Task: estimate the r2SCAN result for ScHf$_{3}$Zr$_{2}$ (space group No. 189).
Answer: maximum ρλ over the transport axes 22.4 ×10⁻¹⁶ Ω m²